r2SCAN+rVV10 gives SiMe2(NMe2)2 adsorbed on W(110), with half a layer of O in threefold hollows (2×1) (coverage 0.88 per nm², intact) a length of the shortest adsorbate-to-surface N-W bond of 2.37 Å, a length of the shortest adsorbate-to-surface Si-O bond of 1.98 Å, a largest Si-N bond length change upon adsorption of 0.195 Å, a largest C-N bond length change upon adsorption of 0.047 Å and a largest Si-C bond length change upon adsorption of 0.032 Å.